First-principles data

According to LAK on r2SCAN geometries, an In atom (bonded to 4 O and 1 H; to 5 O without the defect; 2.20 Å from the defect) at an O vacancy holding one H (charge +1; as H on metal; the missing O was bonded to 3 In; nearest metals In at 2.1 Å, In at 2.3 Å, In at 2.4 Å, Zn at 3.1 Å and In at 3.8 Å) in amorphous In-Zn mixed oxide with a molar In-to-Zn ratio of 5:1 (remark: such values missed their lab check, which had only other elements; a learned potential made the glass; the sign means little, as η is near 1) has a ¹¹⁵In NMR quadrupolar coupling parameter C_Q of 261 MHz.

At the HSE06 on r2SCAN geometries level, an In atom (bonded to 5 O at 2.06 to 2.31 Å) (the higher in coupling of 2 such) in amorphous In-Ga-Zn oxide (In:Ga:Zn = 4:1:1) (defect-free, quenched sample 5) (remark: such values missed their lab check, which had only other elements; a learned potential made the glass) shows a ¹¹⁵In NMR quadrupolar coupling parameter C_Q of 444 MHz.